the reaction MoO(N(CH3)2)* → Mo(N(CH3)2)* + O* on Mo(110) was studied in r²SCAN+rVV10//rev-vdW-DF2 (remark: the same calculation in rev-vdW-DF2 missed its lab check; no saddle, as the path falls straight to the products), where its barrier along the proposed path, relative to the adsorbed reactant equals 0.42 eV.

the reaction H2* → 2 H* on Ir(111) precovered with 3.1 acac per nm² (1.61 nm² cell, acac: acetylacetonate) was studied in rev-vdW-DF2 (remark: this method missed its lab check on clean surfaces' barriers; an adsorbed state may be short-lived; only a state on top of the layer, and a chemisorbed one may have been missed; it may split as it lands; the layer has a lower arrangement that the search missed; the search may have missed a lower arrangement of the layer; no saddle, as the path falls straight to the products; the top lies below the separated reactants or products), where its barrier along the proposed path, relative to the adsorbed reactant equals -0.09 eV.

Within RPBE//rev-vdW-DF2, the reaction Al(CH3)2I* → Al(CH3)I* + CH3* on Al-terminated Al3Ta(110) (remark: no saddle was found on the path; the top lies below the separated reactants or products) is found to have a barrier along the proposed path, relative to the adsorbed reactant of 0.00 eV and an E_max of the proposed path vs. gas-phase reactant of -0.67 eV.

Within RPBE//rev-vdW-DF2, SiClN(CH3)2_ad → SiN(CH3)2_ad + Cl_ad on RhSi(011) (MnP-type, Si-terminated, axes b < a < c) (remark: no saddle, as the path falls straight to the products; the top lies below the separated reactants or products) is found to have a barrier along the proposed path, relative to the adsorbed reactant of 0.09 eV.

Within optB88-vdW//rev-vdW-DF2, the reaction SiH2N(CH3)2* → N(CH3)2* + SiH2* on Si-terminated C49-TiSi2(021) (axes a < c < b) (remark: the same calculation in rev-vdW-DF2 missed its lab check; no saddle was found on the path) is found to have a barrier along the proposed path, relative to the adsorbed reactant of 0.20 eV.

the SiH3Cl* → SiH3* + Cl* step on the Si-terminated IrSi(011) slab (axes b < a < c) was studied in RPBE//rev-vdW-DF2 (remark: no saddle, as the path falls straight to the products; further bonds break past the saddle; the reactant is unbound in this method, so this means little), where its barrier along the proposed path, relative to the adsorbed reactant equals 0.05 eV.

the fragmentation of adsorbed SiHCH2CHCH2 into CH2CHCH2 and SiH adspecies on Si-terminated NiSi2(111) was studied in RPBE//rev-vdW-DF2 (remark: no saddle, as the path falls straight to the products), where its barrier along the proposed path, relative to the adsorbed reactant equals 0.50 eV.

CH3NC(CH3)NCH(a) → CH3NC(CH3)NC(a) + H(a) on the Rh(111) facet was studied in optB88-vdW//rev-vdW-DF2 (remark: the same calculation in rev-vdW-DF2 missed its lab check; no saddle, as the path falls straight to the products), where its barrier along the proposed path, relative to the adsorbed reactant equals 0.60 eV.